According to r2SCAN + T-matrix and Boltzmann transport, Mo on the Al site in α-alumina (space group #167) (1×10^20 uncharged defects per cm³, each with 3 unpaired electrons, mean over directions) (remark: this method missed its lab check; leaves out scattering by the defect's spin or reorientation) has a lattice thermal conductivity at 300 K (free paths limited by boundaries to 20 nm) of 11.2 W/(m K), a lattice thermal conductivity at 300 K (free paths limited by boundaries to 100 nm) of 17.4 W/(m K) and a lattice thermal conductivity at 300 K (free paths limited by boundaries to 1000 nm) of 25.3 W/(m K).

At the r2SCAN + T-matrix and Boltzmann transport level, Ni on the Ga site in beta-gallium oxide (octahedral Ga site, charge -1, 2 unpaired electrons, no free-carrier scattering, 1e20 defects/cm³, averaged over directions) (remark: this method missed its lab check on dopants that give free carriers; the defect's scattering is probably a little low; leaves out scattering by the defect's spin or reorientation) shows a lattice thermal conductivity at 300 K (with only the defect's force-constant change) of 18.2 W/(m K).